Computed values

extra hydrogen atom in an interstitial position near the boundary between HfO2 (amorphous) and MoS2 (monolayer), 0.3 Å into the monolayer MoS2 from interface 1, bonded to 1 O at charge +1, bonded to 1 Hf at charge -1
functional: HISS
remark: one site in one model; one charge is only metastable; its depth differs with its charge; the same calculation in HSE06 missed its lab check
defect level (+1/-1) above the valence band edge of monolayer MoS2: 2.91 eV